Computed values

Crystal & Space group & Case & Method & Result \\
\hline
Lu6Mn23 & Fm-3m & (110) surface & r2SCAN & surface formation energy 1.68 J m⁻² \\
stannite copper cadmium tin sulfide & - & - & r2SCAN & magnetic moment per atom 0.00 μ_B/atom \\
SiO2 & C2/m & - & r2SCAN & magnetic moment per atom 0.00 μ_B/atom \\
Fe4 Li1 Ni15 & P4/mmm, tetragonal & - & r2SCAN & bulk modulus 194 GPa \\